Calculated properties

Within PET-MAD-S 1.6 (machine-learned potential), an ultrathin sheet of Al6TeSe5 is found to have an E_mix (reference: AlTe and AlSe sheets of the same type) of 7.273 meV atom⁻¹.